Calculations on Sr3In4Al2 (C2/m, monoclinic) with r²SCAN (remark: metallic, and in good metals electrons carry most of the heat) yield a ratio of bulk to shear moduli (K/G) of 1.43, a speed of longitudinal sound waves of 3.94 km/s, a shear-wave speed cs of 2.37 km/s, a mean sound speed of 2.62 km/s, a Debye temperature TD of 254 K and a minimum lattice thermal conductivity κ_min of 0.51 W/mK. Calculations on Sr5Ga3 (I4/mcm, tetragonal) with r²SCAN (remark: metallic, and in good metals electrons carry most of the heat) yield a ratio of bulk to shear moduli (K/G) of 2.00, a speed of longitudinal sound waves of 3.35 km/s, a shear-wave speed cs of 1.83 km/s, a mean sound speed of 2.04 km/s, a Debye temperature TD of 185 K and a minimum lattice thermal conductivity κ_min of 0.36 W/mK. With r²SCAN+rVV10 shifted to the HSE06 gap, we obtain for C13H13Cl2NO (P2_1, monoclinic) a zero-frequency electronic refractive index of 1.75, a high-frequency dielectric constant of 3.06, a refractive index at 589 nm of 1.78, a long-wavelength birefringence of 0.090, a refractive-index anisotropy at 589 nm of 0.103 and a constringence of 28. With HSE06, we obtain for CsRhMo2O8 (C2/m, monoclinic) a calculated band gap of 3.02 eV. With r²SCAN+rVV10, we obtain for La6S5 (C2/m, monoclinic) an ε2^inter(0.5 eV) of 80, an ε2^inter(0.75 eV) of 48, an ε2^inter(1 eV) of 22, an ε2^inter(1.25 eV) of 12, an ε2^inter(1.5 eV) of 7.3 and an ε2^inter(2 eV) of 4.8. Calculations on BaSrAu3 (Cmcm) with r²SCAN yield a bulk modulus K of 47 GPa. Calculations on Ba3HfP3 (P21/c) with r²SCAN+rVV10 yield a plasma frequency of 0.48 eV, a Fermi velocity vF (rms) of 1.20 ×10⁵ m/s, a resistivity–mean free path product (ρλ) of 278 ×10⁻¹⁶ Ω m², a smallest principal plasma frequency of 0.39 eV, a maximum plasma frequency of 0.59 eV and a product of resistivity and electron mean free path along the most favourable axis of 200 ×10⁻¹⁶ Ω m². With HSE06, we obtain for CH8N3O3P (P2_1, monoclinic) a calculated band gap of 7.29 eV. With HSE06, we obtain for AgTeS2O8 (C2/m) a calculated smallest direct gap of 2.33 eV and a calculated band-gap energy (incl. SOC) of 2.01 eV. With r²SCAN+rVV10, we obtain for Pr(NH2SO3)3·2H2O (P-1, triclinic) a m*e (∥ layers) of 5.9 m0, a density-of-states mass of conduction electrons of 2.9 m0, an effective density of states for electrons at T = 300 K of 1.2e+20 per cm³, an energy of the next conduction band above the lowest one of 0.01 eV, a hole mass of 23 m0 and an in-plane mh* of 37 m0. Calculations on BaAgAl2 (R-3m, rhombohedral) with r²SCAN yield a plasma frequency of 4.15 eV, a Fermi velocity vF (rms) of 6.42 ×10⁵ m/s, a resistivity–mean free path product (ρλ) of 20.4 ×10⁻¹⁶ Ω m², a smallest principal plasma frequency of 2.82 eV, a maximum plasma frequency of 4.67 eV and a product of resistivity and electron mean free path along the most favourable axis of 17.0 ×10⁻¹⁶ Ω m². Calculations on Sc2ZrSnN (P4/mmm, tetragonal) with r²SCAN yield a total DOS at the Fermi energy calculated with SOC of 0.83 per eV per atom.